DFT results

formula	symmetry	functional	result
LuAgZn₂Te₄	R3m	r²SCAN+rVV10	theoretical least direct gap 1.64 eV
Cu₄Be₃Zn	P4/mmm	DFT (r2SCAN)	density 7.00 g/cm³; energy above competing phases 10 meV/atom; cohesive energy 3.67 eV/atom; states at Fermi level 0.24 per eV per atom
ZnB₄N₄	P6̄m2	r²SCAN+rVV10, from the optical spectrum	plasma energy of the free electrons 3.02 eV
PdPt2S3	P42/mmc	hybrid DFT (HSE06)	theoretical band gap 1.3 eV